First-principles data

Crystal; Symmetry; Method; Shear modulus (Hill average) [GPa]; Young's modulus (Hill average) [GPa]; Poisson's ratio (Hill average); Longitudinal speed of sound in a polycrystal [km/s]; Transverse speed of sound in a polycrystal [km/s]; Elastic Debye temperature [K]
Sc6PAs5; C2/m, no. 12; PET-OMat-S (machine-learned potential); 52.05; 129.3; 0.242; 5.776; 3.368; 407.3